- α-cristobalite SiO2(101) with 4.9 single silanols per nm², etch step (*CH2)SiF3 + H2O(g) → *CH3 + SiF3(OH)(g) (H2O breaking the last Si-C back bond), 1.63 nm² cell: transition-state theory on HSE06-D3(BJ)//r2SCAN+rVV10 with a CCSD(T) cluster correction (remark: r2SCAN+rVV10 missed its lab check on barriers) log10 of the rate of crossing the barrier in s⁻¹ (from the gas at 1 Torr, per free site, 25 °C) -26.6, log10 of the rate of crossing the barrier in s⁻¹ (from the gas at 1 Torr, per free site, 250 °C) -14.6, log10 of the rate of crossing the barrier in s⁻¹ (from the gas at 1 Torr, per free site, 600 °C) -8.1, log10 of the rate constant of crossing the barrier in s⁻¹ (from the adsorbed state, 25 °C) -24.9, log10 of the rate constant of crossing the barrier in s⁻¹ (from the adsorbed state, 250 °C) -9.5, log10 of the rate constant of crossing the barrier in s⁻¹ (from the adsorbed state, 600 °C) -1.3
- F-covered Si(110) with one adatom bound to each topmost Si, etch step (*Si)SiF3 + H2O(g) → *SiH + SiF3(OH)(g) (H2O breaking the last Si-Si back bond; once the site has reacted with 2 F2), periodic slab with a lateral area of 1.25 nm²: transition-state theory on r2SCAN+rVV10 (remark: this method missed its lab check on barriers) log10 of the rate of crossing the barrier in s⁻¹ (from the gas at 1 Torr, per free site, 25 °C) -10.5, log10 of the rate of crossing the barrier in s⁻¹ (from the gas at 1 Torr, per free site, 250 °C) -5.6, log10 of the rate of crossing the barrier in s⁻¹ (from the gas at 1 Torr, per free site, 600 °C) -2.9, log10 of the rate constant of crossing the barrier in s⁻¹ (from the adsorbed state, 25 °C) -5.4, log10 of the rate constant of crossing the barrier in s⁻¹ (from the adsorbed state, 250 °C) 0.8
- β-Si3N4(0001) with 6.0 F and 6.0 NH per nm², etch step (*N)SiF3 + H2O(g) → *NH + SiF3(OH)(g) (H2O breaking the last Si-N back bond; once the site has reacted with 2 HF), 1.50 nm² cell: transition-state theory on r2SCAN+rVV10 (remark: this method missed its lab check on barriers) log10 of the rate of crossing the barrier in s⁻¹ (from the gas at 1 Torr, per free site, 25 °C) -13.4, log10 of the rate of crossing the barrier in s⁻¹ (from the gas at 1 Torr, per free site, 250 °C) -6.9, log10 of the rate of crossing the barrier in s⁻¹ (from the gas at 1 Torr, per free site, 600 °C) -3.4, log10 of the rate constant of crossing the barrier in s⁻¹ (from the adsorbed state, 25 °C) -11.4, log10 of the rate constant of crossing the barrier in s⁻¹ (from the adsorbed state, 250 °C) -1.9, log10 of the rate constant of crossing the barrier in s⁻¹ (from the adsorbed state, 600 °C) 3.2
- (100) face of germanium in the 2×1 reconstruction, with each dimer passivated by one OH and one H and OH confined to one side of the row, etch step (*Ge)2(*GeH)Ge(OH) + H2O(g) → (*Ge)2Ge(OH)2 + *GeH2 (H2O breaking the Ge-Ge dimer bond), at the Ge that loses its 2.51 Å bond, starting from O at 1.80 Å and Ge at 2.44, 2.45, 2.51 Å, 1.28 nm² surface cell: transition-state theory on HSE06-D3(BJ)//r2SCAN+rVV10 with a ωB97M-V cluster correction (remark: r2SCAN+rVV10 missed its lab check on barriers) log10 of the rate of crossing the barrier in s⁻¹ (from the gas at 1 Torr, per free site, 25 °C) -10.7, log10 of the rate of crossing the barrier in s⁻¹ (from the gas at 1 Torr, per free site, 250 °C) -5.4, log10 of the rate of crossing the barrier in s⁻¹ (from the gas at 1 Torr, per free site, 600 °C) -2.4, log10 of the rate constant of crossing the barrier in s⁻¹ (from the adsorbed state, 25 °C) -10.3, log10 of the rate constant of crossing the barrier in s⁻¹ (from the adsorbed state, 250 °C) -1.0, log10 of the rate constant of crossing the barrier in s⁻¹ (from the adsorbed state, 600 °C) 3.9
- bare InN(10-10), reaction GeH4(g) → GeH3* + H* (dissociative adsorption; GeH3 goes to the N atom and H to the In atom) at two top atoms that face each other across a trough (bare In and bare N), 1.61 nm² slab cell: transition-state theory on rev-vdW-DF2//r2SCAN+rVV10 (remark: r2SCAN+rVV10 missed its lab check on barriers) log10 of the rate of crossing the barrier in s⁻¹ (from the gas at 1 Torr, per free site, 400 °C) 3.4, log10 of the rate of crossing the barrier in s⁻¹ (from the gas at 1 Torr, per free site, 550 °C) 3.3, log10 of the rate of crossing the barrier in s⁻¹ (from the gas at 1 Torr, per free site, 700 °C) 3.2, log10 of the rate constant of crossing the barrier in s⁻¹ (from the adsorbed state, 400 °C) 10.3, log10 of the rate constant of crossing the barrier in s⁻¹ (from the adsorbed state, 550 °C) 10.5, log10 of the rate constant of crossing the barrier in s⁻¹ (from the adsorbed state, 700 °C) 10.7